DFT results

crystal; case; theory; remark; result
the reaction Ru(C6H6)* → Ru(cyclo[CCHCHCHCHCH])* + H* on Ru(0001); -; harmonic transition-state theory on RPBE//rev-vdW-DF2; an adsorbate's ring lies on the surface, and has nearly left its metal; log10 of the backward rate constant in s⁻¹ (300 °C, per site at unit coverages) 6.2
OH-terminated amorphous SiO2 (4.1 OH nm⁻²); "C atom (in a molecule with no bond to the surface; bonded to O and 2 C; one of 2 alike) of intact adsorbed acetylacetone (enol), adsorption density 0.69 nm⁻²"; r²SCAN ΔSCF on r²SCAN+rVV10 geometries; "not checked against measurements; one small patch, and a learned potential made the glass; the surface is metastable, as it has a lower form"; "core-level C 1s binding-energy shift (relative to C bonded to O and 2 C in gaseous Hacac, C-O 1.25 Å, C-C 1.43 to 1.50 Å) 0.08 eV; initial-state part of the C 1s shift (relative to C bonded to O and 2 C in gaseous Hacac, C-O 1.25 Å, C-C 1.43 to 1.50 Å) 0.82 eV; final-state (screening) part of the C 1s shift (relative to C bonded to O and 2 C in gaseous Hacac, C-O 1.25 Å, C-C 1.43 to 1.50 Å) -0.74 eV"